DFT results

compound, system, functional, remark, Bader atomic charge q(Mo) in the electronic ground state [e], "Bader charge on core-ionised Mo, counting the hole's positive charge [e]"
Mo(110)-(2×1) with 0.5 ML of O in threefold hollow sites, "surface Mo atom (bonded to 2 O and 10 Mo, and to O of the adsorbate; 1.1 Å below the adsorbate-free surface's top heavy atom) beside reacted W(CO)6 (split into C5O5W (on Mo and O) and CO (on Mo)), adsorbed at an areal density of 0.89/nm²", r2SCAN on r2SCAN+rVV10 geometries, other products may be lower, 0.68, 0.22